AlCl3 on α-cristobalite SiO2 (101) with 4.9 NH2 per square nanometre, non-dissociative adsorption, θ = 0.61 nm⁻² by CCSD(T)-corrected RPA+rSE//r2SCAN+rVV10 (remark: not checked against measurements; counts from the monomer, though the vapour can be largely dimers; the surface is metastable, as it has a lower form) => adsorbate binding energy Eb (more negative = stronger binding) -2.25 eV
NiAl (nickel monoaluminide) (Pm-3m), Cu on Ni's site at the antiphase boundary on (112), displacement vector 1/2[11-1] by r²SCAN (remark: not checked against measurements) => segregation energy at the site closest to the fault plane (negative = bound) -0.284 eV
hole-induced peroxide defect (self-trapped holes, net charge +2) in amorphous In-Ga-Zn oxide of atomic ratio In:Ga:Zn = 1:3:2, no more than a few Å from an O site at the VB top that originally had Zn–O bonds of 1.90 and 1.91 Å and one In–O bond of 2.06 Å, Fermi level at Ec, defect-free film taken as zero by r²SCAN (remark: a learned potential made the glass; not checked against measurements, and a related check on crystals missed; one site in one model; the holes would rather be in the valence band) => E^f (q = +2) 3.95 eV
anatase TiO2 supercell of 16 formula units with 1 Ti replaced by Mg and 1 O vacancy, lowest-energy config. found, stress = 0, SG Pm, ideal anatase axes a ≤ b by PBEsol (remark: not checked against measurements) => a-axis length 3.759 angstrom, b-axis lattice constant 3.796 angstrom, unit-cell edge length c 9.683 angstrom, V/f.u. 34.54 Å³, largest departure of a unit-cell angle from 90° 0.3 degrees
amorphous organosilicate dielectric (SiCOH) averaging 0.67 methyl groups per silicon atom (simulated as Si27C18O45H54), reaction Si-CH3 + HBr → Si-Br + CH4 of one molecule with one Si-CH3 bond, a single 1.83 Å bond, picked for its low TS energy, between the attacked Si (bound to 3 O, 1 C) and the leaving C (bound to 3 H, 1 Si, angles to the bond 110°, 110°, 113°) by r2SCAN+rVV10 (remark: not checked against measurements; the glass is a bond-switching model) => encounter complex energy relative to the infinitely separated molecule and glass -0.36 eV
gas-phase dissociative electron attachment e⁻ + MoO2(NEtMe) → MoO2⁻ + NEtMe by r2SCAN-D4//ωB97X-D3(BJ) (remark: not checked against measurements) => thermochemical threshold at 0 K 1.82 eV
dimerized Si(100)-(2×1) surface saturated with one H atom per dimer atom, reaction Si-H* + SiMe3(NMe2) → Si-SiMe3* + HNMe2 (SiMe3(NMe2) = (dimethylamino)trimethylsilane), 1.18 nm² periodic slab model by r2SCAN+rVV10 (remark: not checked against measurements) => reaction energy from the separated reactants to the adsorbed products -0.19 eV, overall reaction energy, separated reactants to separated products 0.11 eV, reaction energy for desorption of the gaseous product 0.29 eV
amorphous InGaZnO_x (In/Ga/Zn molar ratio 1/3/6), O atom (bonded to 1 In, 1 Ga and 2 Zn; 2.63 Å from the defect) at an O vacancy (charge +2; the missing O was bonded to 1 In, 2 Ga and 1 Zn; nearest metals Zn at 2.3 Å, In at 2.6 Å, Ga at 2.8 Å, Ga at 2.9 Å and Ga at 3.1 Å) by LAK on r2SCAN geometries (remark: such values missed their lab check; a learned potential made the glass) => ¹⁷O QCC (C_Q) -3.38 MHz
β-gallia, silicon replacing gallium, Ga tetrahedral site, q = +1, defect density 1e20 cm⁻³, without phonon–carrier scattering, orientation-averaged by r2SCAN + T-matrix and Boltzmann transport (remark: this method missed its lab check on dopants that give free carriers; the defect's scattering is probably a little low) => 200 K lattice thermal conductivity 26.2 W m⁻¹ K⁻¹, 400 K lattice thermal conductivity 12.3 W m⁻¹ K⁻¹, 600 K lattice thermal conductivity 8.12 W m⁻¹ K⁻¹
ruthenium substituting for a single nickel atom 0.7 Å beneath the nickel-terminated (100) surface of delta-Ni2Si, indices refer to a cell with b < a < c by r2SCAN+rVV10 on rescaled rev-vdW-DF2 geometries (remark: the same calculation in rev-vdW-DF2 missed its lab check on pure metals; the clean slab may be magnetic) => substitution energy of Ru for Ni relative to solid Ru and ferromagnetic bulk Ni 0.78 eV
Si3N4 on polar Al0.25Ga0.75N surfaces, Al atom (bonded to 3 N at 1.84 Å; 0.0 Å from the defect's centre; 1.2 Å into the Al0.25Ga0.75N from the interface at the metal face (0001) of Al0.25Ga0.75N) at an Al dangling bond (backed by three N) (charge +1; 1.2 Å into the Al0.25Ga0.75N from the interface at the metal face (0001) of Al0.25Ga0.75N) in a stack by r2SCAN ΔSCF on HSE06 geometries (remark: atoms' shifts narrowly missed their lab check; one small model of the interface; the frozen core made Al's shifts 12% off in test molecules) => Al 2p XPS chemical shift relative to the average binding energy inside defect-free Al0.25Ga0.75N 1.22 eV
an adlayer of Me-amd on Si-terminated NiSi2(111), 1.54 nm² cell, Me-amd: N,N'-dimethylacetamidinate by r2SCAN+rVV10//rev-vdW-DF2 (remark: not checked against measurements) => average formation energy per adsorbate at a coverage of 0.7 nm⁻², relative to gas-phase CH4, NH3 and H2 3.45 eV, average formation energy per adsorbate at a coverage of 1.3 nm⁻², relative to gas-phase CH4, NH3 and H2 3.52 eV, average formation energy per adsorbate at a coverage of 2.0 nm⁻², relative to gas-phase CH4, NH3 and H2 3.65 eV, average formation energy per adsorbate at a coverage of 2.6 nm⁻², relative to gas-phase CH4, NH3 and H2 3.79 eV, average formation energy per adsorbate at a coverage of 3.3 nm⁻², relative to gas-phase CH4, NH3 and H2 3.97 eV, average formation energy per adsorbate at a coverage of 3.9 nm⁻², relative to gas-phase CH4, NH3 and H2 4.20 eV